{"formula": "Al3Mg3Sc2", "sg": "No. 187", "xc": "r2SCAN", "Sc 3d PDOS at E_F (states/eV/Sc atom)": 1.05, "Al 3p PDOS at E_F (states/eV/Al atom)": 0.33}
{"formula": "GaNi4Sc", "sg": "No. 65", "xc": "r2SCAN", "Sc 3d PDOS at E_F (states/eV/Sc atom)": 0.46, "Ni 3d PDOS at E_F (states/eV/Ni atom)": 0.51, "Ga 4s PDOS at E_F (states/eV/Ga atom)": 0.048, "Ga 4p PDOS at E_F (states/eV/Ga atom)": 0.23}